Simulation summary

Within derived from HSE06, and from the study of self-trapping (r²SCAN, with the carrier's self-interaction removed), with any spin-orbit correction, trigonal LaY2Ag3F12 (space group P3) is found to have a computed bandgap with any SOC correction, minus the depth of the hole polaron level of 1.17 eV.
monoclinic K16ZnO2(CN2)7 (space group C2/m) was studied in derived from HSE06, and from the study of self-trapping (r²SCAN+rVV10, with the carrier's self-interaction removed), with any spin-orbit correction, where its computed bandgap with any SOC correction, minus the depth of the hole polaron level equals 2.96 eV.